| Formula | Method | Remark | log₁₀ K_bind (25 °C) | Standard-state reaction Gibbs free energy (25 °C) [kJ mol⁻¹] |
|---|---|---|---|---|
| the aqueous equilibrium [TiCl3(H2O)3]⁺ + Cl⁻ ⇌ [TiCl4(H2O)2] + H2O | ωB97M-V/SMD//B3LYP-D4 with 12 explicit outer waters | this method missed its lab check; the method's mean absolute error on like measurements is 1.8 log units | -1.5 | 8.6 |